the transition state of the gas-phase ligand exchange Ru(C2H5)Cp(CO)2 + TiCl4 → RuCpCl(CO)2 + Ti(C2H5)Cl3, singlet path
functional: ωB97X-D3(BJ)
distance between the Ru and C atoms of the bond being broken: 2.99 Å
MBO of the breaking Ru–C bond: 0.16
distance between the Ti and Cl atoms of the bond being broken: 2.42 Å
MBO of the breaking Ti–Cl bond: 0.69
r(Ru–Cl) for the bond being formed: 3.04 Å
Mayer bond order (MBO) of the Ru–Cl bond being formed: 0.25